First-principles data

compound; space group; method; result
orthorhombic Rb₂AgNbS₄; Fddd; r2SCAN+rVV10; "⟨q_Bader⟩(Rb) 0.84 e; ⟨q_Bader⟩(Ag) 0.32 e; ⟨q_Bader⟩(Nb) 1.86 e; ⟨q_Bader⟩(S) -0.96 e"
triclinic C₁₄H₈Cl₂N₂O; P1̄; r2SCAN+rVV10; "⟨q_Bader⟩(C) 0.17 e; ⟨q_Bader⟩(H) 0.08 e; ⟨q_Bader⟩(O) -0.78 e; ⟨q_Bader⟩(N) -0.90 e; ⟨q_Bader⟩(Cl) -0.22 e"
(NH4)2CrCl5·H2O; Pnma; r2SCAN+U+rVV10; "⟨q_Bader⟩(N) -1.15 e; ⟨q_Bader⟩(H) 0.52 e; ⟨q_Bader⟩(Cr) 1.72 e; ⟨q_Bader⟩(O) -1.23 e; ⟨q_Bader⟩(Cl) -0.67 e"
monoclinic NbS₂Cl₂; C2/m; r2SCAN+rVV10; "⟨q_Bader⟩(Nb) 1.87 e; ⟨q_Bader⟩(S) -0.32 e; ⟨q_Bader⟩(Cl) -0.61 e"
orthorhombic Co₂SbAs; Pmma; DFT-r2SCAN; "⟨q_Bader⟩(Co) 0.01 e; ⟨q_Bader⟩(Sb) 0.28 e; ⟨q_Bader⟩(As) -0.31 e"
monoclinic NiSnAs; P2₁/c; DFT-r2SCAN; "⟨q_Bader⟩(Ni) -0.21 e; ⟨q_Bader⟩(Sn) 0.57 e; ⟨q_Bader⟩(As) -0.36 e"
monoclinic Sn₄SbSe₇; Cm; r2SCAN+rVV10; "⟨q_Bader⟩(Sn) 1.08 e; ⟨q_Bader⟩(Sb) 1.01 e; ⟨q_Bader⟩(Se) -0.76 e"
monoclinic K₃Y₂USe₆; C2/m; r2SCAN+rVV10; "⟨q_Bader⟩(K) 0.80 e; ⟨q_Bader⟩(Y) 1.97 e; ⟨q_Bader⟩(U) 1.85 e; ⟨q_Bader⟩(Se) -1.36 e"
CeNi9Ge4; I4/mcm; DFT-r2SCAN; "⟨q_Bader⟩(Ce) 1.61 e; ⟨q_Bader⟩(Ni) -0.18 e; ⟨q_Bader⟩(Ge) 0.00 e"
trigonal LaAl₂Ge₂; P3̄m1; DFT-r2SCAN; "⟨q_Bader⟩(La) 1.45 e; ⟨q_Bader⟩(Al) 1.66 e; ⟨q_Bader⟩(Ge) -2.39 e"
trigonal RbPbMn₂I₈; P3̄; r2SCAN+U+rVV10; "⟨q_Bader⟩(Rb) 0.89 e; ⟨q_Bader⟩(Pb) 1.01 e; ⟨q_Bader⟩(Mn) 1.15 e; ⟨q_Bader⟩(I) -0.53 e"
trigonal SrYb(OH)₂Br₂; P3m1; DFT-r2SCAN; "⟨q_Bader⟩(Sr) 1.61 e; ⟨q_Bader⟩(Yb) 1.62 e; ⟨q_Bader⟩(O) -1.37 e; ⟨q_Bader⟩(H) 0.56 e; ⟨q_Bader⟩(Br) -0.80 e"